| Crystal | Space group | Case | Theory | Remark | Result |
|---|---|---|---|---|---|
| amorphous In-Ga-Zn oxide (In:Ga:Zn = 2:1:1) | - | Zn atom (bonded to 4 O; 3.88 Å from the defect) at an O vacancy with one H 2.1 Å away (charge -1; as H on metal; the missing O was bonded to 2 In and 1 Ga; the metals nearest to the vacant site are Ga at 1.5 Å, In at 1.7 Å, In at 2.3 Å, Ga at 3.8 Å and In at 3.9 Å) | r2SCAN | not checked against measurements; a learned potential made the glass; metals trap two of the electrons, and in HSE06 such forms are almost never as stable as charge +1; without the cell's charged background, about 0.2 eV higher per unit of positive charge; with the core hole its sign may differ | initial-state chemical shift of the Zn 1s binding energy from its mean in the defect-free film 0.01 eV; initial-state Zn 1s core-level binding energy shift relative to the same atom in the defect-free structure -0.12 eV |
| RuAl | Pm-3m | Ti randomly substituted for Al, 6.1 per 100 lattice sites, or 12% of the Al sites, atoms at rest, averaged over directions | r²SCAN + Kubo-Greenwood on PBEsol geometries | - | residual resistivity ρ0 18.7 μΩ cm; ρ_res/c (c = defect concentration) 3.0 μΩ cm per % of sites |
| surface step HCl_ads → Cl_ads + H_ads on NbSi₂(10-12) (Si-terminated) with 13.7 F per nm² preadsorbed | - | 1.53 nm² cell | harmonic transition-state theory on optB88-vdW//rev-vdW-DF2 | the same calculation in rev-vdW-DF2 missed its lab check on clean surfaces' barriers; the surface itself rearranges; the layer rearranges into a higher form than its reference, and a lower one may exist; may include a further rebuilding of the surface; any barrier to entering the layer is left out | log10 of the probability of reaction per impinging gas molecule at 300 °C, provided the layer does not block it -3.1 |
| TiSi₂ | Fddd | freestanding 0.62 nm (010) film, with a the shortest axis and c the longest, 9 atomic layers, both faces Si-terminated and cut 0.72 Å above the next Ti layer, with 4.9 F atoms/nm² adsorbed in an ordered layer on the top face | PBEsol on rescaled r²SCAN geometries | - | DOS at EF per conductor atom 0.334 states/(eV atom) |